Calculations on the Mg$_{\mathrm{Ge}}$ defect in hexagonal GeO$_2$ (spin-1/2 center with charge -1 and roughly C2 symmetry) with DD-PBE0 on HSE06 geometries yield a spin population summed over all Ge atoms of -0.01 electrons, a spin population summed over all Mg atoms of -0.01 electrons and a spin population summed over all O atoms of 1.03 electrons. Calculations on Y on Si's site in zinc-blende SiGe (space group F-43m) (an ordered alloy, charge 0, spin 1/2, about Cs symmetry) with r²SCAN on HSE06 geometries (remark: sensitive to the k-mesh) yield a spin population summed over all Ge atoms of 0.65 electrons, a spin population summed over all Si atoms of 0.27 electrons and a spin population summed over all Y atoms of 0.08 electrons. Calculations on the Sn$_{\mathrm{Si}}$–Ge$_{\mathrm{Si}}$ pair in low quartz (SiO$_2$) (spin-1/2 center with charge -1 and roughly C1 symmetry) with DD-PBE0 on HSE06 geometries (remark: a lower, rearranged state exists) yield a spin population summed over all Ge atoms of 0.01 electrons, a spin population summed over all O atoms of 0.55 electrons, a spin population summed over all Si atoms of 0.01 electrons and a spin population summed over all Sn atoms of 0.43 electrons.